Compound	Space group	Method	Result
SrP8N14	Cmcm	r2SCAN + spin-orbit coupling	energy separation of the spin-split valence bands 0.00 meV; valence-band spin-splitting coefficient α 0.00 eV Å; spin splitting ΔCB 0.00 meV; k-linear conduction-band spin-splitting coefficient 0.00 eV Å
C9H8BrN3O	P-1	r2SCAN+rVV10	magnitude of CQ(Br) 551 MHz; highest nuclear quadrupole resonance frequency of bromine 276 MHz
La3Ni4Ga4	I-43m	r²SCAN	formation enthalpy -0.57 eV/atom
Sc2CoInC	P4/mmm	r²SCAN	shortest Co–C distance 1.92 Å; shortest Sc–C distance 2.29 Å; shortest Sc–In distance 2.99 Å
Fr2AgInCl6	Fm-3m	r2SCAN+rVV10	conduction-band effective mass 0.30 m₀
SrAg2F6	P21/m	r²SCAN	electron DOS effective mass 14 m₀; conduction-band effective DOS at 300 K 1.3e+21 cm⁻³; separation between the lowest conduction band and the next one of the same spin 0.00 eV; hole effective mass mp* 11 m₀; m*_DOS,h 11 m₀; valence-band effective DOS at 300 K 9e+20 cm⁻³
KAc2UO6	Pnnm	r2SCAN+U	V/N 18.9 Å3/atom
CaY2GaN	P4/mmm	r²SCAN	volume-normalized absorption cross section of a small nanosphere in water (400–700 nm) 14 μm²/μm³; volume-normalized absorption cross section of a small nanosphere in water (700–1350 nm) 4.7 μm²/μm³
L12 ytterbium trialuminide	-	r²SCAN	V/N 18.5 Å3/atom
Sc3Pd5	Cmmm	r²SCAN	ωp 3.57 eV; r.m.s. Fermi speed 4.04 ×10⁵ m/s; ρ0 × λ 17.0 ×10⁻¹⁶ Ω m²; lowest free-carrier plasma energy 3.33 eV; maximum plasma frequency 3.93 eV; ρλ along the most favorable axis 14.1 ×10⁻¹⁶ Ω m²
Sr2Pd3BiSb4	P-4m2	r2SCAN+rVV10	interband ε2 averaged over 800–2500 nm 24
La2YGe2	C2/m	r²SCAN	formation enthalpy -0.84 eV/atom
YAu2Si2	I4/mmm	r²SCAN	mean Y Bader volume 15.8 Å³; mean Au Bader volume 22.0 Å³; mean Si Bader volume 16.0 Å³
HfPt2Cu	I4/mmm	r²SCAN	unscreened Drude ħω_p 5.05 eV; lowest principal unscreened plasma frequency 4.18 eV; lowest bulk plasmon energy 14.21 eV; interband absorption onset energy 0.85 eV; solar absorptivity of the opaque material 47 %; luminous transmittance T_lum for a 10 nm thin film 20 %
Mg3Zn2Sn	P4/mmm	r²SCAN	volume-normalized absorption cross section of a small nanosphere in water (400–700 nm) 8.5 μm²/μm³; volume-normalized absorption cross section of a small nanosphere in water (700–1350 nm) 1.1 μm²/μm³
C11H11BrN2O2	P21	r²SCAN	r2SCAN band gap before spin-orbit correction 4.21 eV